Simulation summary

formula  case  functional  remark  result
gaseous Ge(NMe2)  name: (dimethylamido)germanium  G0W0@ωB97X-D3(BJ)//ωB97X-D3(BJ)  not checked against measurements  binding energy of occupied level 13 (counted from the highest, with levels of like energy grouped) 23.1 eV; binding energy of occupied level 14 (counted from the highest, with levels of like energy grouped) 27.8 eV
gaseous BMe(NMe2)  name: (dimethylamido)(methyl)boron  G0W0@ωB97X-D3(BJ)//ωB97X-D3(BJ)  not checked against measurements  binding energy of occupied level 13 (counted from the highest, with levels of like energy grouped) 21.2 eV; binding energy of occupied level 14 (counted from the highest, with levels of like energy grouped) 22.5 eV; binding energy of occupied level 15 (counted from the highest, with levels of like energy grouped) 23.3 eV; binding energy of occupied level 16 (counted from the highest, with levels of like energy grouped) 28.3 eV